Computed values

Mg4IrCu2, film, in (0001) orientation,, about 14 Å thick (on the ordered crystal's own axes), with Cd for the outermost Mg; DFT-PBEsol; DOS near E_F (about ±0.2 eV) 0.543 states/eV per atom
(0001) hexagonal NbRu3 surface (space group P6_3/mmc, No. 194), 4.3 Å film; rev-vdW-DF2; DOS near E_F (about ±0.2 eV) 1.296 states/eV per atom
AgSn (space group I4/m), (110) surface, 22.5 Å film; DFT (r2SCAN); DOS near E_F (about ±0.2 eV) 0.332 states/eV per atom
(10-10) hexagonal Ti3Ni3GeSi2 surface (space group P-62m, No. 189), 10.5 Å film; hybrid DFT (HSE06); DOS near E_F (about ±0.2 eV) 0.340 states/eV per atom
Ti5Ru3, film, in (110) orientation,, about 9 Å thick, with Ni for the outermost Ru; DFT (r2SCAN); DOS near E_F (about ±0.2 eV) 0.835 states/eV per atom
tetragonal MgAgZn2 (space group I-4m2, No. 119); MGGAC; DOS near E_F (about ±0.2 eV) 0.231 states/eV per atom; average Fermi velocity 11.34 10⁵ m/s
(0001) hexagonal Mg3YZn3 surface (space group P6_3/m, No. 176), 9.1 Å film; N12-SX (remark: doubtful); DOS near E_F (about ±0.2 eV) 0.454 states/eV per atom
(110) orthorhombic Sr2Rh3Sb4 surface (space group Fmmm, No. 69), 10.3 Å film; DFT-PBEsol; DOS near E_F (about ±0.2 eV) 0.506 states/eV per atom
(100) tetragonal Mn4Co3Ni surface (space group I4/mmm, No. 139), 8.0 Å film; DFT (r2SCAN); DOS near E_F (about ±0.2 eV) 0.478 states/eV per atom; spin polarisation in the vicinity of the Fermi level 6.56 %; largest single-site spin moment (m_max) 3.761 Bohr magnetons
(101) tetragonal MgPd5Ag4 surface (space group P4/mmm, No. 123), 6.2 Å film; r²SCAN+rVV10; DOS near E_F (about ±0.2 eV) 0.376 states/eV per atom
(001) orthorhombic Pd2Al surface (space group Pnma, No. 62), 11.7 Å film; DFT (LDA); DOS near E_F (about ±0.2 eV) 0.419 states/eV per atom
(110) tetragonal MgSc4Ag surface (space group P4/mmm, No. 123), 9.2 Å film; hybrid DFT (HSE06); DOS near E_F (about ±0.2 eV) 0.875 states/eV per atom
CaRu2GeAs (space group I4mm); DFT (LDA); DOS near E_F (about ±0.2 eV) 0.550 states/eV per atom
(100) tetragonal Hf4NbC5 surface (space group I4/m, No. 87), 3.6 Å film; DFT-PBEsol; DOS near E_F (about ±0.2 eV) 0.498 states/eV per atom
W7Ag (space group Cmmm), (010) surface, 4.4 Å film; hybrid DFT (HSE06); DOS near E_F (about ±0.2 eV) 0.550 states/eV per atom
(11-20) rhombohedral ordered In0.5Ga0.5As surface (space group R-3m, No. 166), 5.8 Å film; r²SCAN+SOC; DOS near E_F (about ±0.2 eV) 0.377 states/eV per atom
(010) orthorhombic FeCoNi3 surface (space group Cmcm, No. 63), 17.3 Å film; DFT (r2SCAN); DOS near E_F (about ±0.2 eV) 0.645 states/eV per atom; spin polarisation in the vicinity of the Fermi level -60.04 %; largest single-site spin moment (m_max) 3.081 Bohr magnetons
Sc4Rh2Ga (space group R-3m), (0001) surface, 7.3 Å film; hybrid DFT (HSE06); DOS near E_F (about ±0.2 eV) 0.317 states/eV per atom
(110) tetragonal NbRhAl2 surface (space group P4/mmm, No. 123), 4.1 Å film; DFT (LDA); DOS near E_F (about ±0.2 eV) 0.449 states/eV per atom
L12 TaRh3 (space group Pm-3m); r²SCAN+SOC; DOS near E_F (about ±0.2 eV) 0.485 states/eV per atom; average Fermi velocity 5.554 10⁵ m/s
(100) orthorhombic Co2PtNi4 surface (space group Imm2, No. 44), 6.3 Å film; DFT-PBEsol; DOS near E_F (about ±0.2 eV) 1.314 states/eV per atom; spin polarisation in the vicinity of the Fermi level -71.96 %; largest single-site spin moment (m_max) 2.020 Bohr magnetons
(010) monoclinic SrAu2Sn2 surface (space group P2_1/m, No. 11), 9.2 Å film; DFT-PBEsol; DOS near E_F (about ±0.2 eV) 0.494 states/eV per atom
La5RuTe4, film, in (001) orientation,, about 10 Å thick (on the ordered crystal's own axes), with Fe for the outermost Ru; DFT-PBEsol; DOS near E_F (about ±0.2 eV) 0.797 states/eV per atom
(11-20) hexagonal Ti4SiC2S surface (space group P-6m2, No. 187), 6.2 Å film; hybrid DFT (HSE06); DOS near E_F (about ±0.2 eV) 0.404 states/eV per atom